Sr2SnSeS3 (Ama2) / r²SCAN+rVV10 and r²SCAN / electron Frohlich coupling: 1.65 / electron polaron binding: 45 meV / electron polaron mass: 0.60 m_e / hole Frohlich coupling: 3.36 / hole polaron binding: 93 meV / hole polaron mass: 4.1 m_e
Ge2SbO6 (C2/c) / r2SCAN (remark: has imaginary modes; may be too low, without LO-TO splitting) / highest phonon frequency: 941 cm-1
GaSb3(PO4)6 (R3), evaluated at temperature T = 600 K / r2SCAN / lattice thermal conductivity (a): 1.4 W/(m K) / lattice thermal conductivity (b): 1.4 W/(m K) / lattice thermal conductivity (c): 1.3 W/(m K)
Rb3CrF7 (P4/mbm) / r²SCAN+U and HSE06 / strongest infrared line: 589 cm-1 / strongest infrared line's intensity: 1118 km/mol / total infrared intensity: 2575 km/mol / highest polar longitudinal frequency: 685 cm-1
BaGa2B2O7 (Cmcm) / r2SCAN (remark: without LO-TO splitting) / highest zone-center phonon: 1386 cm-1
MoTe2 (P-6m2) / HSE06 + SOC / undoped conductivity over relaxation time (600 K): 0.00013 ×10¹⁸ per Ω m s / undoped conductivity over relaxation time (900 K): 0.010 ×10¹⁸ per Ω m s
Ag2CdO4 (I41/a), evaluated at temperature T = 600 K / r2SCAN / lattice thermal conductivity within one 100 nm grain (a): 2.6 W/(m K) / lattice thermal conductivity within one 100 nm grain (b): 2.6 W/(m K) / lattice thermal conductivity within one 100 nm grain (c): 2.8 W/(m K)
La6MnSn2S14 (P3) / r2SCAN / mean on site force constant (La): 110 N/m / mean on site force constant (Mn): 63 N/m / mean on site force constant (Sn): 246 N/m / mean on site force constant (S): 105 N/m
YBiSe3 (R3m), evaluated at temperature T = 300 K / r²SCAN+rVV10 / median free path (heat carriers): 40 nm / median speed (heat carriers): 1.7 km/s / median lifetime (heat carriers): 20 ps
Si(PO4)(OH) (C2/c), holes / HSE06 + SOC / Seebeck coefficient at 600 K (doping 1e+18 per cm³): 753 μV/K / Seebeck coefficient at 600 K (doping 1e+19 per cm³): 555 μV/K / Seebeck coefficient at 600 K (doping 1e+20 per cm³): 358 μV/K / Seebeck coefficient at 600 K (doping 1e+21 per cm³): 172 μV/K
MnFe3O5 (Cmcm), evaluated at temperature T = 600 K / r²SCAN+U / cubic forces at classical thermal displacements percent of harmonic: 23 / four phonon percent of heat carrying phonons scattering: 17 / tunnelling percent of conductivity: 30
BiMnS2Br (C2/m) / r2SCAN / mean on site force constant (Bi): 109 N/m / mean on site force constant (Mn): 63 N/m / mean on site force constant (S): 103 N/m / mean on site force constant (Br): 51 N/m